First-principles data

Calculations on SrBrF3 [P-6m2, No. 187] with PBE0 yield a theoretical band gap of 4.86 eV.

Calculations on tetragonal silicon(IV) sulfide [I-42d, No. 122] (start: r²SCAN) with GW (G0W0@r2SCAN) yield a theoretical band gap of 4.67 eV.

Calculations on Cs2CoO3 [Cmcm, No. 63] with r2SCAN+U yield a net magnetic moment of 0.00 μB per atom.

Calculations on β-metaboric acid with r²SCAN yield an electronic permittivity of 2.35, a lowest optical vibration at Γ of 77 cm⁻¹ and a highest vibration at Γ, with the longitudinal shift of 3382 cm⁻¹.

Calculations on Pd3SnO8 [P2/m, No. 10] with r²SCAN yield a density of 6.18 g/cm³, an energy above competing phases of 37 meV/atom and a cohesive energy of 3.96 eV/atom.

Calculations on TlCuO [I4/mmm] with r2SCAN+U yield a density of 8.34 g/cm³ and an energy above competing phases of 35 meV/atom.

Calculations on Ca3PdO4 [Cmce, No. 64] with r2SCAN+rVV10 yield a formation energy of -2.59 eV per atom.

Calculations on CsTlCu2Ge2Se6 [P4cc, No. 103] with HSE yield a net magnetic moment of 0.00 μB per atom.

With r²SCAN, we obtain for the (10-13) facet of SnGe5O12 [P-31m, No. 162] (remark: may be polar) a surface energy of 1.62 J/m².

With r²SCAN, we obtain for YMg5Zr4 [Cmmm, No. 65] a formation energy of 0.00 eV per atom.

Calculations on the (01-12) surface of NaPrSnSe3 [P3m1] with r2SCAN+rVV10 yield a surface energy of 0.46 J/m².

With r²SCAN, we obtain for Sc5Ta2C4N3 [R-3m, No. 166] a volume of 11.6 Å³ per atom.

Calculations on HgSn2As2 [R-3m, No. 166] with r2SCAN+rVV10, from the Fermi surface yield a mean plasma frequency of 5.33 eV.

With r2SCAN+rVV10, we obtain for MgGe3Se4 [R3m] a net magnetic moment of 0.00 μB per atom.

With r²SCAN, we obtain for LuY2Au6 [I4/mmm, No. 139] a formation energy of -0.91 eV per atom.

With r²SCAN, we obtain for Nb2BC [Cmcm, No. 63] (spin-orbit: if heavy) a phonon-limited resistivity at 300 K along the best direction in r2SCAN, with any correction for spin-orbit coupling of 25.35 μΩ cm, a ratio of the highest to the lowest resistivity by direction in r2SCAN, with any correction for spin-orbit coupling of 1.32, a phonon-limited resistivity at 77 K by Ziman's formula in r2SCAN, with any correction for spin-orbit coupling of 3.31 μΩ cm, a rise of the phonon-limited resistivity with temperature at 300 K in r2SCAN, with any correction for spin-orbit coupling of 0.414 % per K, a Drude lifetime of the electrons at 300 K in r2SCAN, with any correction for spin-orbit coupling of 7.5 fs and a plasma energy in r2SCAN, with any correction for spin-orbit coupling of 4.78 eV.

Calculations on vanadium(II) oxide [R-3, No. 148] (double counting: following, bands: r2scan, kelvin: 600) with r2SCAN+DMFT at 600 K yield a resistivity's change with a tenth of the assumed scattering rate of 8 %, a paramagnet's power factor at 600 K by DMFT of 0.1 μW/(cm K²) and a paramagnet's electronic thermal conductivity at 600 K by DMFT of 4.6 W/(m K).

Calculations on iron(III) arsenate [Pbcn, No. 60] with r2SCAN+U yield a net magnetic moment of 0.00 μB per atom.

With r²SCAN, we obtain for lithium fluoride [P63/mmc, No. 194] a formation energy of -3.15 eV per atom. In experiments on LiF (rock-salt, Fm-3m), the formation enthalpy is -146.3 kcal/mol, or -3.172 eV/atom.

With r2SCAN+rVV10, we obtain for the (103) facet of NaZnMoO4(OH) [Pnma, No. 62] a surface energy of 0.65 J/m².

With r2SCAN+rVV10, we obtain for CaSb2Te4 [R-3m, No. 166] a lattice thermal conductivity along a at 300 K by the Boltzmann equation in r2SCAN of 2.69 W/(m K), a lattice thermal conductivity along b at 300 K by the Boltzmann equation in r2SCAN of 2.69 W/(m K), a lattice thermal conductivity along c at 300 K by the Boltzmann equation in r2SCAN of 0.90 W/(m K), a free path beyond which half of the heat is carried at 300 K by the Boltzmann equation in r2SCAN of 19.5 nm, a mean lattice thermal conductivity with one isotope of each element at 300 K by the Boltzmann equation in r2SCAN of 2.11 W/(m K) and a share of the heat-carrying phonons' scattering that is by four-phonon collisions at 300 K by the Boltzmann equation in r2SCAN of 10.1 %.

With r²SCAN, we obtain for C15 GdFe2 [Fd-3m] a density of 8.88 g/cm³, an energy above competing phases of 8 meV/atom, a cohesive energy of 4.45 eV/atom and a states at Fermi level of 0.85 per eV per atom.

Calculations on LaZnSb2 [P21/c, No. 14] with optB86b-vdW yield a volume of 26.6 Å³ per atom.

Calculations on CoSnTa2O8 [C2/c, No. 15] with r2SCAN+U yield a volume of 11.5 Å³ per atom.